DFT results

Calculations on the Co$_{\mathrm{Pd}}$ defect (next to 8 Mg, 1 Ni and 5 Pd) in tetragonal Mg$_{5}$Pd$_{4}$Ni [P4/mmm] (1 in 16) with PBEsol (remark: doubtful: it relaxed to a cell whose proportions differ from the given one's by over 8%) yield a substitutional energy of 2.0 eV.
Calculations on Cu substituting for Ge (site 2 of 2) in Ge3N4 [P31c] (1 in 12) with r2SCAN yield a substitutional energy of 4.9 eV.
With r2SCAN, we obtain for the F$_{\mathrm{O}}$ defect in tetragonal La$_{4}$Cu$_{2}$O [I4/mmm] (1 in 5) a substitutional energy of 0.5 eV.
Calculations on Sb substituting for S in 1T-NbS2 [P-3m1] (1 in 18) with SevenNet-l3i5 (machine-learned potential) (remark: doubtful: it includes the strain energy of another functional's geometry) yield a substitutional energy of 1.5 eV.
Calculations on Al substituting for Ge (site 1 of 2) in Ba4Ge2O [P21/m] (1 in 8) with PET-OMAD-S (machine-learned potential) yield a substitutional energy of 1.1 eV.
Calculations on the Si$_{\mathrm{N}}$ defect (site 1 of 4) in monoclinic ordered In$_{0.25}$Al$_{0.75}$N [P2$_{1}$] (1 in 16) with HSE06 yield a substitutional energy of 6.9 eV.
With r2SCAN, we obtain for the Zn$_{\mathrm{Li}}$ defect (site 2 of 2) in triclinic CsLi$_{2}$YBr$_{6}$ [P1] (1 in 6) a substitutional energy of 3.5 eV.
With PET-MAD-S 1.6 (machine-learned potential), we obtain for the Pd$_{\mathrm{Zn}}$ defect in chalcopyrite-type zinc tin phosphide (1 in 8) a substitutional energy of 1.0 eV.
Calculations on the N$_{\mathrm{P}}$ defect in tetragonal Y$_{2}$VPO$_{8}$ [I$\bar{4}$m2] (1 in 4) with PBEsol yield a substitutional energy of 9.6 eV.
Calculations on the I$_{\mathrm{Te}}$ defect (site 3 of 5) in trigonal ordered WSe$_{0.75}$Te$_{1.25}$ [P3m1] (1 in 15) with HSE06 (remark: doubtful: it includes the strain energy of another functional's geometry) yield a substitutional energy of 1.7 eV.
Calculations on the Ti$_{\mathrm{Nb}}$ defect in cubic ordered Ta$_{0.5}$Nb$_{0.5}$W [F$\bar{4}$3m] (1 in 8) with r2SCAN+SOC yield a substitutional energy of 0.1 eV.
With rVV10, we obtain for the Mo$_{\mathrm{Nb}}$ defect in monoclinic PdNb$_{2}$S$_{6}$ [C2/m] (1 in 6) a substitutional energy of 1.5 eV.
With MACE-MPA-0 (machine-learned potential), we obtain for the W$_{\mathrm{Hf}}$ defect in rhombohedral ordered HfAs$_{0.5}$P$_{0.5}$ [R$\bar{3}$m] (1 in 32) a substitutional energy of 2.8 eV.
With PBEsol, we obtain for the Sb$_{\mathrm{Te}}$ defect (site 2 of 5) in monoclinic ordered Cd$_{0.6}$Hg$_{0.4}$Te [Cm] (1 in 15) (remark: doubtful) a substitutional energy of 1.2 eV.
Calculations on S substituting for I in a sheet of SrHI (1 in 8) with SevenNet-l3i5 (machine-learned potential) yield a substitutional energy of 0.6 eV.
Calculations on the Cu$_{\mathrm{Al}}$ defect (site 3 of 3) in ZrGa2-type TiAl$_{2}$ (1 in 24) with r2SCAN yield a substitutional energy of 0.5 eV.